Calculated properties

Crystal, System, Theory, Remark, Ground-state QTAIM charge of Ge [e], "Final-state Bader charge of Ge, including the core-hole charge [e]"
"(OH + H)/Ge(100)-(2×1) (one pair per dimer, all OH on one side of the row)", "surface Ge atom (bonded to 3 Ge, and to N of the adsorbate; 1.6 Å below the adsorbate-free surface's top heavy atom) beside reacted Hf(NMe2)4 (turned into C8H26HfN4O (with H2O from the slab, on Ge and O)), coverage 0.78 × 10¹⁴ cm⁻²", r²SCAN on r²SCAN+rVV10 geometries, other products may be lower, 0.48, 0.21